Computed values

r2SCAN gives tetragonal LaZnSi [I4_1md, no. 109] an enthalpy of formation of -0.71 eV/atom. mBEEF predicts that Ag2SiTeSe2 [Cmc21] (remark: doubtful: it includes the strain energy of another functional's geometry) has an enthalpy of formation of -0.24 eV/atom. r2SCAN+D3(BJ) predicts that YTaS4 [P2/m] has an enthalpy of formation of -1.64 eV/atom. HSE06 gives orthorhombic Ti2Ni2SiGe [Pmc2_1, no. 26] (4 + 4 superlattice) an enthalpy of formation of -0.81 eV/atom.